Simulation summary

compound	space group	case	functional	result	observed
monoclinic GeSi2N4	Pm	N-site C (site 3 of 8), 1/16 substitution	SevenNet-0+D3(BJ) (machine-learned potential)	substitution energy 3.12 eV	-
ferroelectric orthorhombic HfO2	-	-	HSE06@PBE	computed band-gap energy 6.30 eV	HfO2 (phase not stated): band gap = 5.6 eV
monoclinic Cu3Ca2SrO6	P2/m	O-site F (site 1 of 2), 1/12 substitution	DFT-PBE	lattice parameter along the a axis 5.562 angstrom; cell parameter along the b axis 3.283 angstrom; unit-cell edge length c 8.862 angstrom; mean dopant–neighbour distance over the 2 closest atoms 2.111 angstrom; per-atom volume change ΔV/V0 1.278 %	-
Ta2O5	-	(010) film, about 13 Å thick	DFT (LDA)	ionization potential 5.95 eV	-